Simulation summary

crystal  case  functional  remark  energy of the heaped or upright form less the flat-lying form [eV]
Mo(110)-supported Cu4 cluster  prior to any reaction with the substrate  PBEsol  the same calculation in r2SCAN+rVV10 missed its lab check  1.30